La$_{2}$MgSn (space group Fm-3m, cubic)
functional: r2SCAN meta-GGA
imaginary part of the dielectric constant due to interband transitions at 0.5 eV: 25
imaginary part of the dielectric constant due to interband transitions at 0.75 eV: 42
imaginary part of the dielectric constant due to interband transitions at 1 eV: 33
imaginary part of the dielectric constant due to interband transitions at 1.25 eV: 31
imaginary part of the dielectric constant due to interband transitions at 1.5 eV: 20
imaginary part of the dielectric constant due to interband transitions at 2 eV: 19

MoCrGaC (space group P-6m2)
functional: r2SCAN meta-GGA
principal EFG component V$_{zz}$ at the Mo site: 3.06 ×10²¹ V/m²
η$_{Q}$(Mo): 0.00
absolute value of the nuclear quadrupole coupling constant of molybdenum: 1.63 MHz
Mo NQR frequency ν$_{NQR}$ (highest line): 0.489 MHz
principal EFG component V$_{zz}$ at the Cr site: 2.00 ×10²¹ V/m²
η$_{Q}$(Cr): 0.00